We ran r²SCAN+rVV10 on a surface Pd atom (bonded to 9 Pd, and to O of the adsorbate; level with the adsorbate-free surface's top heavy atom; one of 3 alike) beside reacted H2O2 (split into 2 × OH (on Pd)) on bare Pd(111) slab (adsorption density 0.95 nm⁻²) (remark: other products may be lower) and found that its minimum bond distance r_min(Pd–Pd) is 2.69 angstrom, its longest Pd-Pd bond distance is 2.84 angstrom and its palladium–oxygen bond distance to the adsorbate is 2.07 angstrom.